r2SCAN meta-GGA run on AlH5Na2 (space group P4/mmm), biaxially strained by +3.6% in the (110) plane finished: hole mass (harmonic mean over directions) = 0.955 m_e, median energy of the optical transitions = 7.477 eV, energy relative to the unstrained cell = 4.759 meV/atom, mean in-plane stress, positive in tension = 1.789 GPa